Calculated properties

Within derived from the RPA on the volume (on r2SCAN's orbitals), triclinic GaAsO4·H2O (P-1, No. 2) is found to have a density by the RPA of 4.408 g/cm³.
orthorhombic BaMgSe2 (Cmcm, No. 63) was studied in derived from the RPA on the volume (on r2SCAN's orbitals), where its density by the RPA equals 4.51 g/cm³.
Measurements on V (Im-3m) find a density of 6110 kg/m³ (bcc, 292 K). Within derived from the RPA on the volume (on r2SCAN's orbitals), body-centered cubic V is found to have a density by the RPA of 6.14 g/cm³.
In the lab, AlN (hexagonal, P63mc) shows a density of 3.255 g/cm³ (298 K). AlN (F-43m) was studied in derived from the RPA on the volume (on r2SCAN's orbitals), where its density by the RPA equals 3.213 g/cm³.